{"formula": "Ba8Zr8O23", "sg": "P4/mmm", "case": "no spin", "xc": "DFT-r2SCAN", "mean atomic volume [Å³/atom]": 15}
{"formula": "TcMn2B", "sg": "Pnma", "xc": "DFT-r2SCAN", "formation energy from the elements [eV atom⁻¹]": -0.3}